Computed values

Crystal, Space group, System, Theory, Mass-weighted displacement ΔQ between the charge states (+1/0) [amu^½ Å], Largest displacement of an atom between the charge states (+1/0) [Å]
wurtzite GaN, P63mc, "As on N's site next to B on Ga's site, net spin 1 μB at charge +1 and 0 μB at charge 0", HISS, 1.48, 0.17